First-principles data

| compound | symmetry | method | avg. distance from K to its 6 NNs [Å] | avg. distance from Rb to its 6 NNs [Å] |
|---|---|---|---|---|
| F6KRb5 | C2/m | DFT (PBEsol) | 2.714 | 2.795 |